DFT results

formula; functional; result
SiO₂(0.4 nm)/HfO₂(2.75 nm)/TiN structure having 1 Al and 1 Sc in its capping plane, 3 atom(s) missing from its oxygen plane and 4 missing from its contact plane; r²SCAN; "threshold voltage Vth 0.573 V; log₁₀ of the gate current density Jg -8.17 A/cm²; channel carrier density ns 1.95 10¹²/cm²; effective work function (EWF) 4.78 eV"
TiC gate on 1.8 nm HfO₂ with a 0.74 nm SiO₂ interfacial layer and 1 N in the oxygen plane; drift-diffusion with the PBEsol barrier (HSE06 oxide band edges); "threshold voltage Vth -0.365 V; channel carrier density ns 16.9 10¹²/cm²"